First-principles data

InGaAsSb (space group P1), neutral arsenic monovacancy (next to 3 Ga and 1 In), vs. pure elements, 32 atoms/cell by HSE06 hybrid DFT (remark: doubtful: it includes the strain energy of another functional's geometry) -> energy of formation 3.16 eV